| Crystal | Symmetry | Method | Bulk modulus B_0 [GPa] |
|---|---|---|---|
| Nb2VMo | Fm-3m, cubic | BLYP | 180 |
| NaInGeO4 | I-4 | r2SCAN | 49 |
| NiPdAg4 | Pmmm | HSE06 | 113 |
| Hf2Zr2P | P-3m1, trigonal | PBEsol | 110 |
| SrLi | P4/mmm, tetragonal | PBEsol | 13 |
| Ga3BP3Sb | Amm2, orthorhombic | PET-OMat-S (machine-learned potential) | 76 |
| MgLu3C | Pm-3m | r2SCAN | 80 |
| B4NP2As | Cm | PBEsol | 185 |
| Ba5Se4Te | Immm, orthorhombic | PET-OMat-S (machine-learned potential) | 33 |
| YScCu4 | C2/m, monoclinic | PET-OMat-S (machine-learned potential) | 88 |
| TaIrSn | F-43m | r2SCAN | 199 |
| Y4HfZrP6 | Cmmm | HSE06 | 109 |
| YInTe2 | R-3m, rhombohedral | SevenNet-l3i5 (machine-learned potential) | 26 |
| Ag4TiSe4 | I-42m, tetragonal | PBEsol | 53 |
| Hf2ZrRh | P4/mmm, tetragonal | PBEsol | 135 |
| Ga7NP6 | I-4m2, tetragonal | PET-OMAD-S (machine-learned potential) | 87 |